Zr2Co3Ni4 (space group Fmmm), (010) surface by r²SCAN -> surface energy 2.47 J/m^2